hybrid DFT (HSE06) run on tetragonal Nb4Ti4Zn (space group I4/mmm) finished: density of states N(E) averaged over approximately E_F ± 0.2 eV = 0.986 states/eV per atom